{"formula": "bilayer of WSSe (S-W-Se from the bottom) on MoSSe (S-Mo-Se from the bottom) in AbA BcB stacking", "case": "site order bottom to top, uppercase = anion, coherently strained layers", "xc": "r2SCAN+rVV10", "remark": "not checked against measurements", "interlayer spacing between the facing atomic planes [Å]": 3.182, "electrostatic potential step (vacuum above minus below) [mV]": 1360.4, "interlayer shear mode of rigid layers [cm-1]": 17.4, "interlayer breathing mode of rigid layers [cm-1]": 29.3, "electron transfer from the lower layer to the upper [×10¹² cm⁻²]": 3.10}
{"formula": "Σ11 (332)[1-10] symmetric tilt grain boundary in rock-salt TiC", "xc": "PBEsol", "remark": "not checked against measurements", "work of separation [J/m²]": 5.85}